Calculated properties

Task: estimate the LAK on r²SCAN geometries result for an O atom (bonded to 3 In and 1 Ga; 3.10 Å from the defect) at interstitial H (charge -1; as H on metal; nearest metals Ga at 1.8 Å, In at 2.0 Å, Ga at 2.9 Å, In at 2.9 Å and In at 3.0 Å) in InGaZnO₄ in the amorphous state (remark: such values missed their lab check; a learned potential made the glass; usually not the lowest form at this charge).
Answer: nuclear quadrupole coupling constant C_Q of ¹⁷O -1.67 MHz